Simulation summary

ordered Si₁.₅Ge₀.₅C (space group C2, No. 5); PBE; cell volume per atom: 14 Å^3/atom